DFT results

DD-r2SCAN gives the point defect V$_{\mathrm{Ga}}$ in zinc blende gallium(III) antimonide [F-43m] (net spin moment: 2 μB for charge -1, 1 μB for charge -2) (remark: the spin is unsure; depends on the cell's size) a charge-state transition level (1−/2−) referenced to the VBM of 0.32 eV and a charge-state transition level (1−/2−) under the CBM of 0.39 eV.
LAK on r2SCAN geometries gives a Zn atom (bonded to 4 O and 1 H; to 5 O without the defect; 1.91 Å from the defect) at interstitial H (charge -1; as H on metal; nearest metals Zn at 1.7 Å, Zn at 1.9 Å, Zn at 2.0 Å, Zn at 3.1 Å and Zn at 3.4 Å) in a-In–Ga–Zn–O with cation ratio In:Ga:Zn = 1:3:6 (remark: such values missed their lab check; a learned potential made the glass; usually not the lowest form at this charge; includes a lasting rearrangement of the glass) a ⁶⁷Zn quadrupolar coupling constant C_Q of -23.5 MHz.
r2SCAN-D4//ωB97X-D3(BJ) predicts that the product complex of the gas-phase ligand exchange Ru(C2H5)Cp(CO)2 + BCl3 → RuCpCl(CO)2 + BCl2CH2CH3 (calculated as a singlet) (remark: not checked against measurements) has an enthalpy minus the summed enthalpies of the isolated reactants, all at 298 K of -51.6 kJ mol⁻¹.
transition-state theory on PBEsol with r2SCAN+rVV10's prefactor predicts that a single In adatom on Pt(111) (remark: the same calculation in r2SCAN+rVV10 missed its lab check on barriers) has a hop frequency per pathway in the easiest direction at 25 °C of 2.6e+10 s⁻¹ and a hop frequency per pathway in the easiest direction at 100 °C of 5.7e+10 s⁻¹.
DD-r2SCAN predicts that Si on Al's site next to Si on Al's site in theta-Al2O3 [C2/m] (in its lowest form at each charge) (remark: not checked against measurements) has a relaxation volume (charge state -2, electron reservoir at the VBM) of 15.1 Å^3, an Ω$_{rel}$ for q = -2 with E$_F$ at the conduction-band minimum of 0.6 Å^3, a formation energy shift per percent of tensile biaxial (001) strain, q = -2, at E$_F$ = E$_V$ of -177 meV/% and a dE_f/dε (uniaxial stress ∥ [100], tensile ε > 0, q = -2, E$_F$ = E$_{VBM}$) of -66 meV/%.
optB88-vdW//rev-vdW-DF2 gives iodine transfer from cyclo[CH(SiI$_3$)CHCHCHCH]* to the mixed Si–Ti-terminated C54-TiSi$_2$(131) surface (axes a < b < c), giving cyclo[CH(SiI$_2$)CHCHCHCH]* + I* (remark: not checked against measurements) a reaction energy relative to isolated adsorbed species, without coadsorbate interactions of -2.10 eV.
RPBE on rescaled r2SCAN geometries gives a single He atom inserted into amorphous Ta$_4$N$_5$ (in one cell, at the most stable site, with nearby atoms N 2.29, N 2.32, N 2.42, N 2.46, N 2.48, N 2.49, Ta 2.63, Ta 2.67, Ta 2.79, Ta 2.81, Ta 3.10, Ta 3.23, Ta 3.23 Å away, without zero-point energy) (remark: not checked against measurements; a cell of the glass isn't fully settled; a learned potential made the glass) an E$_{sol}$ at the most favorable site per atom, from gaseous He of 1.05 eV.
HSE06 predicts that Ag on Sn's site in rutile SnO2 [P42/mnm] (net spin 1 μB at charge 0 and 2 μB at charge -1) (remark: from an extrapolated curve; such barriers missed their lab check, and real ones can be far lower) has a height of the crossing point above the initial-state minimum in the configuration coordinate diagram, hole capture at q = -1 of 0.17 eV.
HSE06 on r2SCAN+rVV10 geometries predicts that vacancy-compensated In-doped Pca2₁ ZrO$_2$, In on 6.25% of cation sites and vacancies on 1.56% of O sites (Zr$_{30}$In$_2$O$_{63}$ SQS supercell, one configuration, matched to the polar phase's (001) plane at 0% biaxial strain, own lowest-energy orientation) (remark: not checked against measurements) has an energy above the polar Pca2_1 film of 0.0 meV per formula unit.
r2SCAN+rVV10 predicts that the point defect Ta$_{\mathrm{Sb}}$ in BiSbTe$_3$ [P2/m] (ordered phase of the alloy) has a nearest-neighbour Ta–Te distance, charge state +2 of 2.78 angstrom, a Ta off-site displacement, q = +2 of 0.11 angstrom, a nearest-neighbour Ta–Te distance, charge state +1 of 2.82 angstrom, a Ta off-site displacement, q = +1 of 0.11 angstrom, a nearest-neighbour Ta–Te distance, charge state 0 of 2.79 angstrom and a Ta off-site displacement, q = 0 of 0.09 angstrom.
transition-state theory on RPBE with PBEsol's prefactor gives a single Co adatom at an A step (with a square microfacet) of Ru(0001) (remark: the same calculation in r2SCAN+rVV10 missed its lab check on barriers; the prefactor is assumed, and may be tenfold off) an exchange rate per path for step descent at 25 °C of 30 s⁻¹, an exchange rate per path for step descent at 100 °C of 4900 s⁻¹, an exchange rate per path for step descent at 250 °C of 1.7e+06 s⁻¹ and an exchange rate per path for step descent at 400 °C of 4.3e+07 s⁻¹.
PBEsol gives N atoms dispersed at random in the lattice interstices of Ru$_2$Al$_3$ [I4/mmm] (c = 6.0/100 per lattice site) a minimum N–N nearest-neighbor distance of 2.79 angstrom, a closest N···Ru contact of 1.92 angstrom, a closest N···Al contact of 1.74 angstrom, a minimum Ru–Ru nearest-neighbor distance of 2.89 angstrom, a closest Ru···Al contact of 2.41 angstrom and a minimum Al–Al nearest-neighbor distance of 2.59 angstrom.
HSE06 on r2SCAN geometries gives a Zn atom (bonded to 4 O and 1 H; to 4 O without the defect; 1.94 Å from the defect) at an O vacancy with one H 3.9 Å away (charge -1; as H on metal; the missing O was bonded to 1 In and 2 Ga; the metals nearest to the vacant site are In at 1.4 Å, Ga at 1.7 Å, Zn at 2.2 Å, Ga at 2.8 Å and Zn at 3.6 Å) in amorphous In-Ga-Zn oxide (In:Ga:Zn = 1:2:1) (remark: such values missed their lab check; a learned potential made the glass; metals trap two of the electrons, and in HSE06 such forms are almost never as stable as charge +1) a ⁶⁷Zn quadrupolar coupling constant C_Q of -5.8 MHz.
RPBE on rescaled r2SCAN geometries gives C$_{\mathrm{i}}$ migration in dipalladium silicide [P-62m] (remark: not checked against measurements; one hop wasn't confirmed by a DFT saddle, so a barrier may be higher) a migration energy E$_m$ along [001] excluding zero-point energy of 1.18 eV and a diffusion barrier along [001] with r2SCAN zero-point correction of 1.19 eV.
r2SCAN predicts that an O vacancy near the monoclinic-HfO$_2$(001)/amorphous-SiO$_2$ interface (0.8 Å into the monoclinic HfO2 from interface 2, total charge 0, reaction: among the atoms of the O vacancy + H2, a step that forms Hf-H) (remark: one path at one site in one model; a more direct path may be much lower; a doubtful saddle; no saddle lies above both ends; not checked against measurements) has a ΔE$_{TS}$ vs. neutral site + H$_2$(g) of -0.43 eV.
r2SCAN with semicore states gives an O atom (bonded to 2 In and 1 Zn at 1.96 to 2.16 Å) in amorphous InGaZnO4 (cooled at 3 K/ps) (defect-free, quenched sample 6) (remark: such values missed their lab check; a learned potential made the glass) a C_Q(¹⁷O) of 5.19 MHz.
HSE06 predicts that H in place of O in a stack of (010) monoclinic HfO$_2$ between (110) Mo electrodes (in monoclinic HfO$_2$, 9.7 Å from the outermost electrode layer at interface 1, site with 3 Hf nearest neighbours, areal density 9.4×10¹³ cm⁻²) (remark: one site in one model; not checked against measurements) has an E^f at E$_F$ of the metal electrode, vs. H$_2$ and O$_2$ molecules of 5.20 eV.
transition-state theory on PBEsol gives an individual boron adatom on the surface of monolayer 1T-HfS$_2$ (remark: the same calculation in r2SCAN+rVV10 missed its lab check on barriers; the prefactor is assumed, and may be tenfold off) a hop frequency per pathway in the easiest direction at 25 °C of 0.076 s⁻¹, a hop frequency per pathway in the easiest direction at 100 °C of 60 s⁻¹, a hop frequency per pathway in the easiest direction at 250 °C of 130000 s⁻¹ and a hop frequency per pathway in the easiest direction at 400 °C of 9.7e+06 s⁻¹.
r2SCAN on HSE06 geometries predicts that vanadium at an interstitial site in zinc blende SiGe [F-43m] (an ordered alloy, charge +1, spin 2, about Td symmetry, nucleus: Si with 4 Ge at 2.40 Å, 6.06 Å from the atom with the most spin, mean of 12 alike) (remark: the ground state is unsure; a mean over unlike nuclei or directions) has a net spin within the atom's Voronoi cell of 0.009 electrons.
ωB97M-V//ωB97X-D3(BJ) gives the protolysis reaction Rh(CH$_2$CHCH$_2$)(CO)$_2$(g) + CH$_3$C(O)OH(g) → Rh(CH$_3$C(O)O)(CO)$_2$(g) + CH$_3$CHCH$_2$(g) a quantum tunnelling correction factor at 100 °C from the Eckart model for the highest transition state of 6, a quantum tunnelling correction factor at 200 °C from the Eckart model for the highest transition state of 2.8, a quantum tunnelling correction factor at 300 °C from the Eckart model for the highest transition state of 2 and a quantum tunnelling correction factor at 400 °C from the Eckart model for the highest transition state of 1.6.
HSE06 on r2SCAN geometries predicts that a Ga atom (neighbours O at 1.89, 1.90, 1.96 and 2.02 Å; H at 1.69 Å; nearest metal In at 3.09 Å; 1.69 Å from the defect) at interstitial H (charge -1; as H on metal; nearest metals Ga at 1.7 Å, In at 1.9 Å, Ga at 3.1 Å, Ga at 3.2 Å and In at 3.2 Å) in In-Ga-O in the amorphous phase (In:Ga at. ratio 1:2) (remark: such values missed their lab check; a learned potential made the glass; usually not the lowest form at this charge; includes a lasting rearrangement of the glass) has a NQCC C_Q for Ga-71 of 10.3 MHz and a quadrupolar asymmetry parameter η$_Q$ of 0.59.
ωB97M-V/SMD//B3LYP-D4 with 12 explicit outer waters gives the aqueous complexation reaction [Co(C$_3$H$_4$N$_2$)(H$_2$O)$_5$]3+ + C$_3$H$_4$N$_2$ = [Co(C$_3$H$_4$N$_2$)$_2$(H$_2$O)$_4$]3+ + H$_2$O (ligand, in any protonation state: pyrazole) (remark: this method missed its lab check; the method's mean absolute error on like measurements is 2.5 log units) a log K for binding at 25 °C of 6.4 and a standard Gibbs free energy change for the reaction at 25 °C of -36.7 kJ mol⁻¹.
TASK gives indium interstitial near the heterointerface of an amorphous Al$_2$O$_3$ film on amorphous InGaZn$_4$O$_7$ (depth of 0.7 Å in amorphous InGaZn$_4$O$_7$ from interface 2, 5 O neighbor(s) in charge state +3, 5 O neighbor(s) in charge state +1) (remark: one site in one model; shallow levels aren't counted; includes a wider rearrangement of the stack; the defect moves or rebonds away from this site) a stable defect charge at E$_F$ − E$_V$ = 0, with E$_V$ that of a-InGaZn$_4$O$_7$ of 3 e and a stable defect charge for the Fermi level at the bottom of the conduction band of amorphous InGaZn$_4$O$_7$ of 1 e.
r2SCAN+rVV10 gives the reaction C(CH3)3* → H* + CH2C(CH3)2(g) (β-hydride elimination; the group's β H atom goes to a surface As atom that is two bonds from its site) at the two atoms of one dimer (As-C(CH3)3 and bare As) on otherwise clean GaAs(001)-c(4×4)β (at the center dimer of a dimer block, 1.28 nm² supercell) (remark: not checked against measurements; other bonds change too) an E$_{rxn}$ to fully separated products of 1.22 eV, an E$_{rxn}$, adsorbed final state, no desorption of 0.86 eV and an E$_{des}$ (product) of 0.36 eV.
RPBE//rev-vdW-DF2 predicts that atomic Cl adsorbed on Al/Cu-terminated η2-CuAl(001) (axes b < c < a) (remark: the same calculation in rev-vdW-DF2 missed its lab check) has an adsorption energy, with more negative values meaning stronger binding of -3.71 eV and an E$_f$ (vs. HCl(g), H$_2$(g)) of -1.51 eV.
PBEsol with a finer k-mesh on r2SCAN+rVV10 geometries predicts that (001)-oriented polar orthorhombic Hf$_{0.5}$Zr$_{0.5}$O$_2$ (space group Pca2_1) between short-circuited (110)-oriented tungsten electrodes (8 cation planes thick, ordered alloy, bcc W strained to fit the film, abrupt single-domain model, polarization counted from cubic fluorite, with 1/2 N added for each outermost cation at its top interface, at the top electrode) (remark: the same calculation in r2SCAN+rVV10 missed its lab check; includes any change in the interface's bonding) has a switching-induced shift of the electron injection barrier (P away from minus toward the electrode) of -0.23 eV.
r2SCAN predicts that an In atom (bonded to 5 O; to 6 O without the defect; 2.15 Å from the defect) at an O vacancy (charge 0; the missing O was bonded to 3 In and 1 Zn; nearest metals In at 2.0 Å, In at 2.2 Å, In at 2.5 Å, Zn at 3.3 Å and In at 3.5 Å) in In-Zn-O in the amorphous phase (In:Zn at. ratio 5:1) (remark: not checked against measurements; a learned potential made the glass; it may ionize in a larger cell; with the core hole its sign may differ) has an In 1s binding energy shift in the initial-state approximation, relative to the In mean in the pristine film of 0.08 eV and an initial-state chemical shift of the In 1s XPS binding energy from the same atom's defect-free value of 0.48 eV.
PBEsol on HSE06 geometries gives the point defect Cr$_{\mathrm{Hf}}$ in hafnium zirconate [Pc] (polar orthorhombic phase, Hf and Zr in alternate (001) planes, charge -1, spin 3/2, about C1 symmetry, nucleus: O with 2 Zr at 2.08 to 2.21 Å, 1 Cr at 2.21 Å and 1 Hf at 2.24 Å, 2.21 Å from the atom with the most spin) an isotropic part of the ¹⁷O hyperfine tensor of -2.53 MHz, an anisotropic part b of the ¹⁷O hyperfine interaction (A∥ = a$_{iso}$ + 2b) of -0.77 MHz, an eQV_zz/h at the ¹⁷O nucleus of -1.74 MHz and a net spin within the atom's Voronoi cell of 0.019 electrons.
r2SCAN predicts that Ta$_{\mathrm{Hf}}$-Si$_{\mathrm{Hf}}$ in o-hafnium(IV) oxide [Pca2$_1$] (charge -1, C1 symmetry, atom: the defect's Si, with 3 O as neighbours) has an on-site force constant along the stiffest axis (all other atoms fixed) of 20.2 eV/Å², a middle eigenvalue of the on-site force-constant matrix with all other atoms held fixed of 16.0 eV/Å² and a self-force constant along the softest principal axis with the rest of the lattice frozen of 13.4 eV/Å².
rev-vdW-DF2 predicts that Mn substituting for Co at the coincidence interface of Si-terminated CoSi2(111) with two sheets of graphene (one solute atom per 1.10 nm², matched at 3:7 surface cells, rotated by 10.9°, graphene strained by 0.1% and 0.1%) (remark: the same calculation in r2SCAN missed its lab check; an idealized interface, with no sites tried inside the graphene) has a Rice-Wang embrittlement energy per solute atom, signed negative for embrittlers and positive for cohesion enhancers, solute ending up on the CoSi$_2$ fracture surface of 0.01 eV.
r2SCAN gives W$_{\mathrm{In}}$-N$_{\mathrm{O}}$ in bixbyite diindium trioxide [Ia-3] (charge +2, C1 symmetry, local vibrational mode: the highest of 6, mainly a stretch of W-N) (remark: its lab check passed, but had no case like this) a harmonic wavenumber of 921 cm-1 and a harmonic vibrational frequency with the defect's ¹⁴N replaced by ¹⁵N of 895 cm-1.
transition-state theory on rev-vdW-DF2//r2SCAN+rVV10 gives the ligand transfer F* + CF3COOH → CF3COO* + HF, which hands CF3COO to a top Si atom (originally bonded to 3 O and 1 F) on α-cristobalite SiO2(101) with 4.9 F per nm² (1.63 nm² cell) (remark: r2SCAN+rVV10 missed its lab check on barriers) a log10 of the reaction rate per free site (s⁻¹) from the gas at 1 Torr and 150 °C of -9.4, a log10 of the reaction rate per free site (s⁻¹) from the gas at 1 Torr and 250 °C of -7.6, a log10 of the reaction rate per free site (s⁻¹) from the gas at 1 Torr and 350 °C of -6.4, a log10 k (k in s⁻¹) at 150 °C, starting from the adsorbed state of -1.5, a log10 k (k in s⁻¹) at 250 °C, starting from the adsorbed state of 1.0 and a log10 k (k in s⁻¹) at 350 °C, starting from the adsorbed state of 2.7.